Q: What does HLE17 give for substitutional cadmium on the indium site (CdIn) in AgInMg2Te4 in #121 (1 in 5)?
A: The calculated widest gap in the density of states around E_F is 1.716 eV and the calculated E_gap (HOMO-LUMO) is 0.000 eV.

Task: estimate the PBEsol result for a neutral selenium antisite on the tellurium site (SeTe) in a sheet of In2SSeTe (35-atom cell, from the pure elements).
Answer: energy of formation -0.68 eV

Task: estimate the HSE06 result for Ga6Al9As2P10Sb3 in P1 (far pair).
Answer: calculated widest gap in the density of states around E_F 1.465 eV and calculated E_gap (HOMO-LUMO) 1.465 eV

Q: What does PBEsol give for YAlCO in R-3m (remark: without LO-TO splitting)?
A: The highest optical phonon frequency at Γ is 749 cm^-1.

Task: estimate the LDA result for a Li2SiZn(0001) slab in #194 (12.2 Å film).
Answer: DOS near E_F (about ±0.2 eV) 0.089 states/eV per atom

Q: What does r2SCAN+rVV10 give for substitutional indium on the hafnium site (InHf) (site 2 of 2) in Hf4S10Zr in #164 (1 in 12)?
A: The energy of substitution is 4.86 eV.

Q: What does r2SCAN+SOC give for a neutral hafnium-site vacancy (VHf) (11-fold site) in BGe2Hf6 in #157 (27-atom cell)?
A: The DOS near E_F (about ±0.4 eV) is 0.676 states/eV per atom.

Task: estimate the r2SCAN result for an AsBi2Te(10-10) slab in #166 (5.2 Å film).
Answer: avg. NN distance r_NN 2.820 Å, film thickness t from the outermost nuclear positions 3.272 Å and minimum atomic pair distance r_min 2.707 Å

Q: What does HSE06 give for In2GaPSb2 in I-4m2?
A: The calculated direct band gap is 0.346 eV and the directional harmonic mean hole mass ⟨1/m_h*⟩⁻¹ is 0.071 mₑ.

Task: estimate the LDA result for substitutional tellurium on the bromine site (TeBr) in Br6Cs2IrLi in #164 (1 in 18).
Answer: M_tot per cell 1 μB and largest on-site spin moment 0.260 μB

Task: estimate the r2SCAN result for a (110)-cut slab of Pt2SrZr (about 10 Å thick (on the ordered crystal's own axes), with Ba for the outermost Sr).
Answer: E_vac − E_F 2.59 eV

Task: estimate the r2SCAN+rVV10 result for Mn5Nb4V in #123.
Answer: DOS near E_F (about ±0.2 eV) 0.282 states/eV per atom